DFT results

Within r2SCAN+SOC, the (11-20) face of ZrNbW2N4 (No. 187) (d_slab = 4.4 Å) (remark: doubtful: it includes the strain energy of another functional's geometry) is found to have a γ_surf of 2.1 J m⁻².
Within HSE06, the (110) surface of Sc3RhNi2 (P4/mmm) (4.4 Å film) (remark: doubtful: it includes the strain energy of another functional's geometry) is found to have a γ_surf of 1.4 J m⁻².
The (10-10) face of ScAl2 (No. 194) (d_slab = 13.8 Å) was studied in r2SCAN+rVV10, where its γ_surf equals 1.6 J m⁻².
The (11-20) face of Hf3N4 (No. 166) (d_slab = 5.1 Å) was studied in r2SCAN, where its γ_surf equals 2.6 J m⁻².
The (001) face of TiMoSi (No. 62) (d_slab = 12.0 Å) was studied in r2SCAN, where its γ_surf equals 2.6 J m⁻².
The (10-11) face of Co5Ge3 (No. 193) (d_slab = 7.4 Å) was studied in r2SCAN, where its γ_surf equals 1.5 J m⁻².
The (100) face of Pd2AuIn2 (No. 127) (d_slab = 7.4 Å) was studied in WC (remark: doubtful: it includes the strain energy of another functional's geometry), where its γ_surf equals 1.4 J m⁻².
Within BLYP, the (100) surface of HfTi2C (Cmmm) (6.9 Å film) (remark: doubtful: it includes the strain energy of another functional's geometry) is found to have a γ_surf of 1.6 J m⁻².
The (001) surface of Li2Cu2TiS4 (I-42m) (11.2 Å film) was studied in r2SCAN, where its γ_surf equals 0.4 J m⁻².
Within PBEsol, the (100) face of Co2PtNi4 (No. 44) (d_slab = 3.8 Å) is found to have a γ_surf of 2.6 J m⁻².
The (001) surface of Sc3Au2Ga4 (C2/m) (7.3 Å film) was studied in PBEsol, where its γ_surf equals 1.2 J m⁻².
The (010) face of InGaP2 (No. 26) (d_slab = 13.9 Å) was studied in PET-MAD-S 1.6 (machine-learned potential), where its γ_surf equals 0.7 J m⁻².
The (110) face of Y2RhPd (No. 225) (d_slab = 9.7 Å) was studied in HSE06 (remark: doubtful: it includes the strain energy of another functional's geometry), where its γ_surf equals 1.1 J m⁻².
Within SevenNet-0 (machine-learned potential), the (100) surface of BaCuSF (P4/nmm) (16.1 Å film) is found to have a γ_surf of 0.3 J m⁻².
The (110) face of TiRuFeAl (No. 216) (d_slab = 6.3 Å) was studied in r2SCAN (remark: doubtful), where its γ_surf equals 2.3 J m⁻².
Within r2SCAN, the (010) face of double perovskite La2NiPtO6 (d_slab = 8.5 Å) is found to have a γ_surf of 1.5 J m⁻².